Compound & Space group & System & Method & Remark & Electron effective mass [electron masses] \\
\hline
tetragonal Cs₂AlCl₅ & #123 & - & mTASK & - & 0.80 \\
trigonal Ca₂SnSe₃ & #164 & - & DFT (PBEsol) & - & 0.22 \\
rhombohedral Cd₂GaBiO₆ & #146 & - & r2SCAN meta-GGA & - & 0.15 \\
rhombohedral ordered Ba₀.₅Sr₀.₅TeO₄ & #148 & - & MS-PBEl & - & 0.56 \\
trigonal YAgSe₂ & #164 & - & r²SCAN+D3(BJ)-ATM & - & 0.59 \\
rhombohedral K₄CdP₂ & #166 & on the lattice of K4CdAs2 & WC & - & 0.25 \\
Sc3VO4Cl4 & Fmm2 & - & HSE06+D3(BJ) & doubtful & 4.32 \\
Bi3AsO4F4 & P1 & - & r²SCAN+D3(BJ)-ATM & - & 0.68 \\
cubic MgHfF₆ & #225 & - & TM & - & 0.62 \\
trigonal ZrW₂O₈ (zirconium tungstate) & #164 & - & r²SCAN+D3(BJ) & - & 0.81 \\
monoclinic AlNbO₄ (aluminum niobate) & #13 & - & r2SCAN meta-GGA & - & 1.45 \\
tetragonal BaLa₂ZnSe₅ & #140 & - & r2SCAN meta-GGA & - & 0.49 \\
trigonal GaSiO₃ & #162 & - & AM05 & - & 0.40 \\
trigonal RbCdSbF₆ & #149 & - & r2SCAN meta-GGA & - & 1.08 \\
rhombohedral ordered Na₀.₅Li₀.₅SnF₃ & #146 & - & DFT-LDA & - & 0.65 \\
tetragonal LiLaS₂ & #141 & - & DFT (PBEsol) & - & 0.68 \\
tetragonal AcZn₂VN₄ & #121 & - & DFT (PBEsol) & - & 0.87 \\
tetragonal AlB₂N₂P & #119 & - & vdW-DF2 & - & 0.46 \\
triclinic AlPOTeSe₂ & #1 & - & DFT-LDA & doubtful & 0.84 \\
K2LiNbO4 & I-4 & - & DFT (PBEsol) & - & 0.68 \\
tetragonal ordered Ge₀.₂Si₀.₈C & #82 & - & v2-sregTM & doubtful & 0.30 \\
monoclinic ordered Sn₀.₂Si₀.₇Ge₀.₁ & #8 & - & r2SCAN meta-GGA & - & 0.27 \\
trigonal Sr₂CdI₆ & #162 & - & r²SCAN+D3(BJ) & doubtful & 0.48 \\
rhombohedral SrAuH₃ & #160 & - & DFT (PBEsol) & - & 0.26 \\
rhombohedral ordered MgSe₀.₈Te₀.₂ & #160 & - & r²SCAN+rVV10 & - & 0.21 \\
Na2GeBr3Cl & Amm2 & - & DFT (PBEsol) & doubtful & 0.68 \\
triclinic ordered Si₀.₂₅Ge₀.₇₅S₁.₅Se₀.₅ & #1 & - & r2SCAN meta-GGA & - & 0.74 \\
monoclinic ordered RhBiSe₀.₅S₀.₅ & #4 & - & HISS & - & 1.16 \\
CsRb3C4N4 & Fmm2 & - & r2SCAN meta-GGA & doubtful & 1.18 \\
Sc4InAl3N8 & R3m & - & N12 & - & 0.36 \\
CdB2TiO6 & R-3 & - & GAM & - & 2.55 \\
orthorhombic ScTiNO₂ & #24 & - & HLE17 & - & 0.90 \\